Simulation summary

PdGeSb (Pbca) by DFT-r2SCAN → average volume per atom 20 Å³/atom
monoclinic samarium niobate by DFT-r2SCAN → average volume per atom 13 Å³/atom
SrMgAsF (P4/nmm) by DFT-r2SCAN → average volume per atom 21 Å³/atom
Bi5Os2O12 (C2/m) by DFT-r2SCAN → average volume per atom 15 Å³/atom